Computed values

| Formula | Symmetry | Case | Functional | Remark | Result |
|---|---|---|---|---|---|
| Si3Ti5 | No. 193 | Mg solute, rich limits set by the pure elements or spontaneous vacancies, ignoring other compounds | r2SCAN meta-GGA | not checked against measurements | equilibrium Ea for interstitial diffusion from the ground-state site, Ti-rich 2.38 eV; equilibrium Ea for interstitial diffusion from the ground-state site, Si-rich 3.68 eV |
| bare In0.5Ga0.5As(110) | - | F atom (bonded to 2 In of the surface) of reacted ClF3 (split into Cl (on As and In), F (on Ga), F (on In) and F (on Ga and In)), coverage 0.69 per nm² | r2SCAN+rVV10 | the alloy is an ordered stand-in; other products may be lower | distance from F to the nearest surface In atom 2.09 Å; max. F-In bond length (adsorbate-substrate) 2.11 Å; height relative to the topmost heavy atom of the surface before adsorption -1.2 Å |